- aqueous conversion of [MoF4(H2O)2] (octahedral, triplet) to [MoF4(H2O)3] (capped octahedral, triplet), water gained or lost referenced to the liquid: LC-ωPBE-D3(BJ)/SMD//B3LYP-D4 with no outer waters (remark: not checked against measurements; a structure keeps a stray imaginary mode) standard-state Gibbs free energy change (25 °C) 30.9 kJ/mol